First-principles data

Task: estimate the r2SCAN meta-GGA result for an In atom (bonded to 5 O and 1 H; to 6 O without the defect; 2.13 Å from the defect) at an O vacancy holding one H (charge +1; as H on metal; the missing O was bonded to 1 In, 1 Ga and 1 Zn; nearest metals Ga at 1.8 Å, Zn at 1.9 Å, In at 2.2 Å, Zn at 3.2 Å and Ga at 3.2 Å) in amorphous InGaZnO4 cooled from the melt at 270 K/ps (remark: not checked against measurements; a learned potential made the glass; without the cell's charged background, about 0.2 eV higher per unit of positive charge; with the core hole its sign may differ).
Answer: initial-state In 1s binding-energy shift (relative to its element's mean in the defect-free film) 0.22 eV and initial-state In 1s binding-energy shift (relative to the same atom without the defect) 0.58 eV

Task: estimate the r2SCAN meta-GGA result for an In atom (bonded to 5 O; to 6 O without the defect; 2.53 Å from the defect) at interstitial H (charge -1; as a hydroxyl; nearest metals In at 2.5 Å, In at 2.8 Å, In at 2.8 Å, Ga at 2.8 Å and Zn at 2.9 Å) in amorphous oxide with a metal composition of In:Ga:Zn = 10:1:1 (remark: not checked against measurements; a learned potential made the glass; it may ionize in a larger cell; metals trap two of the electrons, and in HSE06 such forms are almost never as stable as charge +1; includes a lasting rearrangement of the glass; without the cell's charged background, about 0.2 eV higher per unit of positive charge; with the core hole its sign may differ).
Answer: initial-state In 1s binding-energy shift (relative to its element's mean in the defect-free film) -0.04 eV and initial-state In 1s binding-energy shift (relative to the same atom without the defect) -0.22 eV